{"formula": "dissociation of adsorbed SiH3F into adsorbed SiH2F and H on Ir(211)", "xc": "RPBE//rev-vdW-DF2", "remark": "it probably has a faster way to split; no saddle was found on the path", "energy of the highest point on the proposed path relative to the gas-phase reactant [eV]": 0.20}
{"formula": "dissociation of adsorbed BHF2 into adsorbed BF2 and H on Rh(111)", "xc": "RPBE//rev-vdW-DF2", "remark": "no saddle, as the path falls straight to the products; a reactant or product has no intact minimum", "energy of the highest point on the proposed path relative to the gas-phase reactant [eV]": 0.10}
{"formula": "surface reaction MoF6_ads → MoF5_ads + F_ads on Mo(110) with 10.7 × 10¹⁴ cm⁻² of preadsorbed H", "case": "1.12 nm² cell", "xc": "rev-vdW-DF2", "remark": "this method missed its lab check on clean surfaces' barriers; the barrier may be too low, as DFT didn't follow the whole path; no saddle was found on the path", "energy of the highest point on the proposed path relative to the gas-phase reactant [eV]": -2.16}
{"formula": "splitting of Al(CH3)2F* into co-products Al(CH3)F* and CH3* on the (0001) face of ruthenium", "xc": "optB88-vdW//rev-vdW-DF2", "remark": "the same calculation in rev-vdW-DF2 missed its lab check; no saddle, as the path falls straight to the products; a reactant or product has no intact minimum", "energy of the highest point on the proposed path relative to the gas-phase reactant [eV]": -1.90}